Computed values

formula; space group; system; functional; remark; minimum stable charge q_min [e]
ordered Ga₀.₈₇₅Al₀.₁₂₅As; F4̄3m; Pd_Al, atomically ordered alloy; HSE06; a lower state may be missing; -2